Simulation summary

Within r²SCAN+rVV10, the (101) surface of ScCr2Ga4 [I4/mmm] (11.8 Å film) is found to have a computed band-gap energy of 0.0 eV.

The (100) surface of Zn2SiF8 [C2/m] (8.7 Å film) was studied in r²SCAN+D3(BJ), where its CBM depth below vacuum equals 3.7 eV.

Within DFT (PBEsol), the (100) surface of orthorhombic Cs2SnBrI3 [#71] (11.5 Å film) is found to have a computed lowest direct bandgap of 1.305 eV.

Within DFT (PBEsol), a cobalt-for-copper substitution in tetragonal LuCuAs2 [#129] (1 in 8) is found to have a DOS within ~0.4 eV of E_F of 0.368 states/eV per atom, a spin polarization near E_F of -21.36 %, a total spin moment per cell of 1.84 μB and a maximum atom-resolved spin moment of 1.188 μB.

A manganese-for-niobium substitution (5-fold site) in γ-Nb4N3 [#139] (1 in 20) was studied in SevenNet-0 (machine-learned potential), where its substitutional energy equals 1.5 eV.

The (110) surface of MoNiAu2 [P4mm] (3.9 Å film) was studied in DFT (r2SCAN), where its surface energy σ equals 1.6 J m⁻².

Within rMS-RPBEl, TiNb2Ge2 [P4/mbm] (remark: doubtful: it includes the strain energy of another functional's geometry) is found to have an E_form of -0.6 eV atom⁻¹.

Within DFT (PBEsol), hexagonal SrPd3CuAg [#194] is found to have an E_form of -0.3 eV atom⁻¹.

Pd substituting for Ni (site 3 of 3) in CoNi4O8 [C2/m] (1 in 8) was studied in hybrid DFT (HSE06), where its total spin moment per cell equals 6 μB and its maximum atom-resolved spin moment equals 1.577 μB.

Within GAM, the (001) surface of Sr3AgIn [Cmcm] (5.6 Å film) (remark: doubtful) is found to have a DOS within ~0.2 eV of E_F of 0.975 states/eV per atom.

Within DFT (r2SCAN), a gold-for-platinum substitution (site 1 of 3) in monoclinic Pt5Ni3Cu8 [#12] (1 in 15) is found to have an a of 8.583 angstrom, a lattice parameter b of 2.683 angstrom, a length of lattice vector c of 17.98 angstrom, an average of the 12 shortest interatomic distances from the doping site of 2.670 angstrom and a relative change in mean atomic volume of 0.343 %.

orthorhombic La2Pt2GaGe5 [#38] was studied in MS0 (remark: doubtful: it includes the strain energy of another functional's geometry), where its E_form equals -0.9 eV atom⁻¹.

Within DFT (r2SCAN), a neutral titanium-on-gallium antisite in trigonal Ti2Ru3Ga [#164] (36-atom cell, from the pure elements) is found to have an E_f of -0.6 eV.

A neutral Si vacancy in SiP [P-3m1] (36-atom cell, P-rich) was studied in DFT-LDA (remark: doubtful: it includes the strain energy of another functional's geometry), where its E_f equals 2.1 eV.

Within DFT (r2SCAN), Ba6SeS4 [C2/m] is found to have a cell volume per atom of 37 Å^3/atom.

Within hybrid DFT (HSE06), cubic HfZr3Co4Ni4In4 [#215] is found to have a computed band-gap energy of 0.0 eV.

Within DFT (r2SCAN), a neutral calcium vacancy in cubic Ca6Mg2N [#225] (36-atom cell) is found to have a DOS within ~0.4 eV of E_F of 0.756 states/eV per atom.

Within DFT-LDA, cubic AuIn2 [#225] is found to have a DOS within ~0.4 eV of E_F of 0.328 states/eV per atom.

The (100) surface of tetragonal HfZrAg [#107] (6.4 Å film) was studied in DFT (r2SCAN), where its avg. NN distance r_NN equals 2.963 angstrom, its film thickness t from the outermost nuclear positions equals 4.723 angstrom and its separation of the closest pair of atoms equals 2.923 angstrom.

The (001) surface of BaPt4In6 [I-42m] (5.0 Å film) was studied in optB88-vdW, where its E_vac − E_F equals 4.0 eV.

A zinc-for-aluminum substitution in purple plague (AuAl2) [#225] (1 in 16) was studied in DFT-LDA (remark: doubtful: it includes the strain energy of another functional's geometry), where its substitutional energy equals 0.7 eV.

A15 Ta3Pt was studied in PET-OMAD-S (machine-learned potential), where its cell volume per atom equals 17 Å^3/atom.

trigonal LiCaGaF6 [#149] was studied in PET-MAD-S 1.6+D3(BJ) (machine-learned potential), where its E_form equals -3.5 eV atom⁻¹.

The (101) surface of tetragonal Zr4NiAg [#124] (6.2 Å film) was studied in DFT (r2SCAN), where its DOS within ~0.2 eV of E_F equals 1.120 states/eV per atom.